Calculations on a vacuum-separated HfO2 (100) slab containing 6 cation planes and constructed from the non-centrosymmetric orthorhombic structure (space group Pca2_1) (polar axis: c, adsorbed HF: 2 per face, cell area: 25 Å²) with r²SCAN+rVV10 (remark: not checked against measurements; sensitive to the arrangement of H; the k-mesh can miss a band edge) yield a VBM depth below the mean vacuum level of the two faces of 7.70 eV, a χ (mean of both faces) of 2.67 eV and a calculated band gap (counting any surface states) of 5.03 eV. With r²SCAN+rVV10, we obtain for the 8-cation-layer rutile (P42/mnm) TiO2(110) slab in vacuum (pristine surface) (remark: not checked against measurements; the k-mesh can miss a band edge) a VBM depth below the mean vacuum level of the two faces of 7.58 eV, a χ (mean of both faces) of 5.28 eV and a calculated band gap (counting any surface states) of 2.30 eV.